Q: What does DFT-r2SCAN give for SrCu2Al3 in P6/mmm, #191?
A: The elastic shear modulus is 61 GPa and the Young's modulus E is 147 GPa.

Q: What does DFT-r2SCAN give for SrMg2Pd in Cmcm?
A: The elastic shear modulus is 18 GPa and the Young's modulus E is 46 GPa.